DFT results

According to transition-state theory on r2SCAN+rVV10, the Cu monomer at an A step (square microfacet) on Ir(111) (remark: this method missed its lab check on barriers) has a rate per path of hopping along the step's foot (25 °C) of 40 s⁻¹, a rate per path of hopping along the step's foot (100 °C) of 7300 s⁻¹, a rate per path of hopping along the step's foot (250 °C) of 2.7e+06 s⁻¹ and a rate per path of hopping along the step's foot (400 °C) of 7.4e+07 s⁻¹.
According to transition-state theory on RPBE with r2SCAN+rVV10's prefactor, a single Mn atom adsorbed at the B step edge (triangular microfacet) of Cu(111) (remark: the same calculation in r2SCAN+rVV10 missed its lab check on barriers) has a rate per path of hopping along the step's foot (25 °C) of 8.5e+08 s⁻¹, a rate per path of hopping along the step's foot (100 °C) of 4e+09 s⁻¹, a rate per path of hopping along the step's foot (250 °C) of 2.4e+10 s⁻¹ and a rate per path of hopping along the step's foot (400 °C) of 6.5e+10 s⁻¹.
At the transition-state theory on PBEsol level, a single Mo adatom at a close-packed step, with Co in every second site of its edge, of Mo(110) (remark: the same calculation in r2SCAN+rVV10 missed its lab check on barriers; the added element's arrangement is assumed) shows a rate per path of hopping along the step's foot (25 °C) of 12 s⁻¹, a rate per path of hopping along the step's foot (100 °C) of 2400 s⁻¹, a rate per path of hopping along the step's foot (250 °C) of 990000 s⁻¹ and a rate per path of hopping along the step's foot (400 °C) of 2.8e+07 s⁻¹.
According to transition-state theory on PBEsol, a single Rh adatom at a B step (with a triangular microfacet) of Rh(111) (remark: the same calculation in r2SCAN+rVV10 missed its lab check on barriers) has a rate per path of hopping along the step's foot (25 °C) of 17 s⁻¹, a rate per path of hopping along the step's foot (100 °C) of 2700 s⁻¹, a rate per path of hopping along the step's foot (250 °C) of 890000 s⁻¹ and a rate per path of hopping along the step's foot (400 °C) of 2.2e+07 s⁻¹.